Computed values

## InGaZnO4 in the amorphous state, In atom (bonded to 5 O; to 6 O without the defect; 2.43 Å from the defect) at an O vacancy (charge +2; the missing O was bonded to 2 In, 1 Ga and 1 Zn; nearest metals Ga at 2.1 Å, In at 2.4 Å, Zn at 2.6 Å, In at 2.8 Å and Zn at 3.2 Å)
DFT-r2SCAN results
remark: not checked against measurements; a learned potential made the glass; includes a lasting rearrangement of the glass; without the cell's charged background, about 0.2 eV higher per unit of positive charge; with the core hole its sign may differ
initial-state indium 1s core-electron binding energy minus its mean value in the film without defects: 0.47 eV
initial-state contribution to the In 1s binding energy shift, referenced to the same atom with no defect present: 0.17 eV